Simulation summary

Q: What does HSE06 on r²SCAN geometries give for a Ga atom (bonded to 4 O; 3.79 Å from the defect) at an O vacancy holding one H (charge -1; as H on metal; the missing O was bonded to 2 In, 1 Ga and 1 Zn; nearest metals In at 1.9 Å, Ga at 1.9 Å, Zn at 2.0 Å, In at 2.7 Å and Ga at 3.6 Å) in amorphous InGaZnO4 (cooled at 270 K/ps) (remark: such values missed their lab check; a learned potential made the glass; it may ionize in a larger cell; metals trap two of the electrons, and in HSE06 such forms are almost never as stable as charge +1)?
A: The ⁷¹Ga C_Q is -16.9 MHz.